Computed values

CdZn3S2Te2 (Pm) by HSE06 hybrid DFT => computed widest gap near the Fermi level 1.323 eV, computed gap between filled and empty levels 1.323 eV
hexagonal barium nickel trioxide (P6_3mc, No. 186) by HSE06 hybrid DFT => computed widest gap near the Fermi level 3.220 eV, computed gap between filled and empty levels 3.220 eV
tetragonal indium gallium arsenide (InGaAs2) (P-4m2, No. 115) by HSE06 hybrid DFT => computed widest gap near the Fermi level 0.687 eV, computed gap between filled and empty levels 0.687 eV [lab value: Ga0.5In0.5As (alloy, F-43m): band gap 0.81 eV]
tetragonal VY2AsO8 (I-4m2, No. 119) by DD-r2SCANH => computed widest gap near the Fermi level 6.091 eV, computed gap between filled and empty levels 6.091 eV
monoclinic strontium bismuth oxide (Sr2Bi2O5) (P2_1/m, No. 11), Zn_Bi (site 2 of 2), 1 in 8 by GGA-PBEsol => computed widest gap near the Fermi level 2.385 eV, computed gap between filled and empty levels 0.000 eV
Pb2GeBr6 (P-31m) by DD-RSH-CAM => computed widest gap near the Fermi level 3.590 eV, computed gap between filled and empty levels 3.590 eV
tetragonal indium gallium aluminum nitride (In2Ga2AlN5) (I-4m2, No. 119), neutral Ga_In, 50-atom cell by r2SCAN+SOC => computed widest gap near the Fermi level 1.274 eV, computed gap between filled and empty levels 1.274 eV
monoclinic magnesium cadmium indium oxide (MgCdIn4O8) (C2/m, No. 12) by HSE06 hybrid DFT => computed widest gap near the Fermi level 2.002 eV, computed gap between filled and empty levels 2.002 eV
orthorhombic silicon dioxide (P2_12_12_1, No. 19) by mBEEF => computed widest gap near the Fermi level 6.386 eV, computed gap between filled and empty levels 6.386 eV [lab value: SiO2 (amorphous, fused silica): band gap 8.9 eV]
monoclinic scandium tantalum niobium oxide (Sc2TaNbO8) (C2, No. 5) by sX-LDA => computed widest gap near the Fermi level 4.882 eV, computed gap between filled and empty levels 4.882 eV
tetragonal silver gallium aluminum selenide (Ag3Ga2AlSe6) (I-4, No. 82), Sn_Ga (site 2 of 3), 1 in 4 by HSE06 hybrid DFT (remark: doubtful: a missing or small moment may come from starting with too little spin, or none) => computed widest gap near the Fermi level 0.897 eV, computed gap between filled and empty levels 0.000 eV, net spin moment of the cell 0.000 μB, largest spin moment on one atom 0.000 μB
trigonal Ga4TeSe2S (P3m1, No. 156), As_S, 1 in 4 by r2SCAN+D3(BJ) (remark: doubtful) => computed widest gap near the Fermi level 0.926 eV